formula & space group & functional & total magnetic moment per atom [Bohr magnetons per atom] \\
\hline
trigonal Ga$_{4}$V$_{2}$O$_{9}$ & P-3c1, No. 165 & r2SCAN+U & 0.0 \\
hexagonal KSnSb & P6$_{3}$mc, No. 186 & HSE06 & 0.0 \\